According to DD-r2SCAN, F_O in alpha-quartz germanium(IV) oxide (net spin 1 μB at charge 0 and 0 μB at charge -1, in a metastable form at charge 0) (remark: one charge is never the lowest (negative U); it has rearranged away from the named sites) has a mass-weighted displacement ΔQ between charge states 0 and -1 of 10.90 amu^½ Å and a largest atom displacement on changing charge state, 0/-1 of 0.94 angstrom.

At the DD-r2SCAN level, N_Se in 2H-tungsten(IV) selenide (net spin 1 μB at charge 0 and 0 μB at charge -1) shows a mass-weighted displacement ΔQ between charge states 0 and -1 of 0.75 amu^½ Å and a largest atom displacement on changing charge state, 0/-1 of 0.04 angstrom.

At the HSE06 level, the Cᵢ–Au_Si pair in elemental silicon (net spin 0 μB at charge -1 and 1 μB at charge -2) (remark: the same atoms are lower as another defect; the spin is unsure; may be a broken-symmetry spin state) shows a mass-weighted displacement ΔQ between charge states -1 and -2 of 1.37 amu^½ Å and a largest atom displacement on changing charge state, -1/-2 of 0.08 angstrom.

At the DD-r2SCAN level, Hᵢ in 3C-carborundum [F-43m] (net spin 1 μB at charge 0 and 0 μB at charge -1, in a metastable form at charge 0) (remark: one charge is never the lowest (negative U)) shows a mass-weighted displacement ΔQ between charge states 0 and -1 of 0.95 amu^½ Å and a largest atom displacement on changing charge state, 0/-1 of 0.08 angstrom.

According to r²SCAN, the V_Ga–Fe_Ga pair in gallium mononitride (net spin 6 μB at charge -2 and 5 μB at charge -3, in a metastable form at charge -3) (remark: the spin is unsure) has a mass-weighted displacement ΔQ between charge states -2 and -3 of 1.40 amu^½ Å and a largest atom displacement on changing charge state, -2/-3 of 0.08 angstrom.

At the r²SCAN level, the Nᵢ–Ti_Hf pair in monoclinic hafnium(IV) oxide [P2₁/c] (net spin 0 μB at charge -1 and 1 μB at charge -2, in a metastable form at charge -2) (remark: one charge is never the lowest (negative U)) shows a mass-weighted displacement ΔQ between charge states -1 and -2 of 4.72 amu^½ Å and a largest atom displacement on changing charge state, -1/-2 of 0.61 angstrom.

At the HSE06 level, the V_N–C_Si pair in beta-trisilicon tetranitride (on the N site with 3 Si neighbours at a mean 1.74 Å, net spin 1 μB at charge -2 and 0 μB at charge -3, in a metastable form at charge -2) (remark: it has rearranged away from the named sites; the same atoms are lower as another defect) shows a mass-weighted displacement ΔQ between charge states -2 and -3 of 1.68 amu^½ Å and a largest atom displacement on changing charge state, -2/-3 of 0.25 angstrom.

According to HSE06, La on Zr's site in monoclinic ZrO2 [P21/c] (net spin 3 μB at charge +2 and 2 μB at charge +1) (remark: the same atoms are lower as another defect) has a mass-weighted displacement ΔQ between charge states +2 and +1 of 2.56 amu^½ Å and a largest atom displacement on changing charge state, +2/+1 of 0.16 angstrom.